With HSE, we obtain for rhodium replacing hafnium (Rh_Hf) in hafnium oxide (HfO₂) (Pca2₁, no. 29) a photoluminescence linewidth at 300 K for recombination of a valence-band hole with the defect in charge state -2 of 0.73 eV.